Simulation summary

With DFT-PBE, we obtain for Al1 In4 P4 Sb1 (Cm, monoclinic) a shortest interatomic distance of 2.379 angstrom.